At the PBEsol level, orthorhombic FeCo3 (space group Pmm2, orthorhombic) (+0.5% biaxial strain parallel to (001)) shows a longest Co bond length in the first coordination shell of 2.497 angstrom and a lattice strain perpendicular to the (001) planes of -0.452 %.
At the PBEsol level, orthorhombic VCoSi (space group Pnma, orthorhombic) shows a longest Co bond length in the first coordination shell of 2.256 angstrom.